Task: estimate the PBEsol result for Sr₂ZrTiO₆ (P4mm, tetragonal).
Answer: energy difference ΔE with respect to the Amm2 phase 2.97 meV per atom